Calculated properties

With transition-state theory on optB88-vdW//r2SCAN+rVV10 (no better than guessing on published processes), we obtain for the initial uptake of MoCl5 after the inhibitor 2,2,6,6-tetramethyl-3,5-heptanedione (enol) (100 Pa; a full layer wherever it stays) on clean Mo(110) vs. a-Si3N4 bearing 4.3 NH2/nm² and 4.3 NH/nm² (precursor at 10 Pa) (remark: r2SCAN+rVV10 missed its lab check on sticking probabilities; first steps on ideal surfaces, not a film's selectivity; one patch of a glass that a learned potential made; the slab has a lower form; this approach missed its lab check on selectivity; uptake on Mo(110) may be too high; uptake on Si3N4 may be too high) a log10 of the uptake rate on Mo(110) over that on Si3N4 (250 °C) of 16.1, a log10 of the uptake rate on Mo(110) over that on Si3N4 (400 °C) of 13.8 and a log10 of the uptake rate on Mo(110) over that on Si3N4 (550 °C) of 12.4.